Calculated properties

Calculations on O at the (11-22)[1-100] symmetric tilt grain boundary of hcp Ru (solute in its most stable interstitial site, area per solute 0.95 nm²) with r2SCAN (remark: this method missed its lab check) yield a segregation energy from an interstitial site in bulk Ru (negative if bound) of -0.67 eV.